First-principles data

| Compound | Space group | Theory | E_f [eV atom⁻¹] |
|---|---|---|---|
| Mg2Sc6O | Fm-3m, No. 225 | DFT-r2SCAN | -0.69 |